BeCN2 [I-4m2], (100) surface, 14.8 Å film; PBEsol; electron affinity: 2.44 eV
indium niobate (InNbO₄) [C2/m], (001) surface plane, 13.3 Å film; r2SCAN; electron affinity: 5.17 eV
Pb5SnS6 [C2/m], (010) surface, 18.7 Å film; HSE06; electron affinity: 3.78 eV
ordered Hg₀.₅Zn₀.₅Se(110) [I4̄2d], 8.3 Å film; r2SCAN; electron affinity: 4.34 eV